With PBE, we obtain for SnC₇ (P4̄3m, cubic) (fixed GeC₇ cell) a lowest zone-center optical phonon frequency (negative if imaginary) of 308.1 1/cm, a relative permittivity ε_r (electronic contribution, averaged over directions) of 7.447, an isotropically averaged refractive index n(λ → ∞) of 2.729 and a n_e − n_o of 0.000.
With PBE+D3(BJ), we obtain for Rb₃HI₂ (P4/mmm, tetragonal) a lowest zone-center optical phonon frequency (negative if imaginary) of -59.58 1/cm.